Simulation summary

With rev-vdW-DF2, we obtain for the band of the O-H stretch of OH bonded to Si (one mode per cell) at the reacting site after the step O-SiMe3* + BCl3 → O-BCl2* + SiMe3Cl (earlier: SiMe3(NMe2) binds at O-H and loses NMe2 as HNMe2) on hydroxylated α-cristobalite SiO$_{2}$(101) (single silanols, 4.9 OH/nm²) (1.6 nm² cell) (remark: the product may have lower forms) an avg. bond length (stretching bonds) of 0.973 Å.